Simulation summary

SevenNet-l3i5 (machine-learned potential) gives W2InGaO8 in No. 44 a lowest optical phonon at the zone centre (negative if imaginary) of 90.39 cm⁻¹.